| crystal | system | method | remark | result |
|---|---|---|---|---|
| wz-AlN:Mg,Mo with 12.5% Mg and 4.17% Mo as percentages of all cation sites | no applied stress, one SQS realization with cell contents Al40Mg6Mo2N48 | DFT (PBEsol) | not checked against measurements | lattice constant a 3.166 Å; lattice constant c 4.998 Å |
| isolated ZrO2(111) slab of 5 cation planes built from the cubic P-43m phase | 2 O replaced by NH on each surface per 45 Å² cell | r2SCAN+rVV10 | not checked against measurements; the film left that phase as it relaxed, and what it became depends on the search | excess energy per surface area (mean of both faces, relative to the crystal and free NH3 and H2O at 0 K) 2.075 J/m²; energy relative to the bulk monoclinic (P21/c) phase and free NH3 and H2O at 0 K 672.9 meV per cation |
| chlorine transfer from adsorbed SiCl3CH3 to the Si-terminated TiSi(210) surface (b < c < a setting) to form adsorbed SiCl2CH3 | - | harmonic transition-state theory on r2SCAN+rVV10//rev-vdW-DF2 | the same calculation in rev-vdW-DF2 missed its lab check on barriers | log10 of the forward rate constant in s⁻¹ (200 °C) 8.2; log10 of the forward rate constant in s⁻¹ (300 °C) 8.9; log10 of the forward rate constant in s⁻¹ (400 °C) 9.4; log10 of the backward rate constant in s⁻¹ (300 °C, per site at unit coverages) -2.2; log10 of the reaction probability per collision from the gas (300 °C) -2.1 |
| TiO2:Sc,H (rutile, 2 Sc_Ti + 2 H_i in 8 f.u.) | stress-free P1 structure, lowest-energy arrangement identified | DFT-LDA | not checked against measurements | calculated band gap 2.58 eV |
| TiCl4 on AlN(0001) with 75% of top Al sites capped by NH2 and 25% by NH3 | molecular adsorption, coverage 1.00 nm⁻² | r2SCAN+rVV10 | the slab has an unscreened polarization field | deformation energy of the surface 0.01 eV; deformation energy of the adsorbate 0.01 eV; interaction energy of the deformed adsorbate and surface -0.48 eV; nonlocal dispersion term of the adsorption energy -0.31 eV; zero-point energy change on adsorption 0.01 eV; highest harmonic wavenumber of the adsorbate 498 cm-1 |
| bare TiN(100) surface | surface Ti atom (bonded to 5 N, and to O of the adsorbate; 0.5 Å above the adsorbate-free surface's top heavy atom) beside adsorbed atomic O, adsorbed at an areal density of 0.86/nm² | r2SCAN ΔSCF on r2SCAN+rVV10 geometries | its lab check passed, but had no case like this; its calibration, in a metal, may not carry over; a bond of the surface opens | core-level Ti 2p3/2 binding energy (from the Fermi level, calibrated to one measured line) 455.08 eV |
| bare RuAl(110) surface | C atom (bonded to 2 H, C and S) of intact adsorbed BuSH, adsorbed at an areal density of 1.00/nm² | RPBE ΔSCF on r2SCAN+rVV10 geometries | not checked against measurements; at best metastable, as a reacted form is lower | core-level C 1s binding-energy shift (relative to C bonded to 2 H, C and S in gaseous BuSH, after adding the adsorbate-free surface's work function) -1.66 eV |
| Σ33 (714)[11-2] symmetric tilt grain boundary in CsCl-type IrAl | - | DFT (PBEsol) | not checked against measurements | grain boundary energy 1.542 J/m² |
| β-Si3N4(0001) (surface groups per nm²: 6.0 Si-H, 6.0 NH) | butanethiol adsorbed, lateral cell area 1.50 nm², under 10 Pa of gas | transition-state theory on r2SCAN+rVV10 | not checked against measurements | log10 of the equilibrium fractional coverage by the intact molecule, ignoring reactions (250 °C) -8.0 |
| amorphous In-Ga-Zn oxide (In:Ga:Zn = 3:1:2) | O atom (neighbours Zn at 1.99 Å (which has 5 O), In at 2.06 Å (5 O), In at 2.19 Å (6 O); 2.74 Å from the defect) at interstitial H (charge -1; as H on metal; nearest metals Ga at 1.6 Å, In at 2.2 Å, Zn at 3.2 Å, Zn at 3.3 Å and Zn at 3.3 Å) | HSE06 on r2SCAN geometries | such values missed their lab check; a learned potential made the glass; usually not the lowest form at this charge | quadrupole coupling C_Q of ¹⁷O 5.03 MHz; field-gradient asymmetry η 0.42 |
| initially bare InP(110), after adsorbing 10.9 F per nm² | reaction 1/2 F2(g) → F(surface), 1.47 nm² cell | rev-vdW-DF2//r2SCAN+rVV10 | r2SCAN+rVV10 missed its lab check on metals; a rebuilt layer, which a real surface needn't reach | mean reaction energy (from zero up to this coverage) -3.29 eV; mean reaction energy (from 8.2 per nm² up to this coverage) -3.21 eV |
| Cl substituting for Co at the coincidence interface of CoAl(110) with Si-terminated 3C-SiC(111) | one solute atom per 0.90 nm², matched at 8:11 surface cells, rotated by 12.4°, SiC strained by 3.1% and -3.3% | RPBE | the same calculation in r2SCAN missed its lab check; an idealized interface, with no sites tried inside the SiC; the host has moments that may be an artifact; the interface was relaxed in a higher electronic state | Rice-Wang change in the work of separation per solute atom (negative if embrittling) (solute on the CoAl fracture surface) -2.71 eV |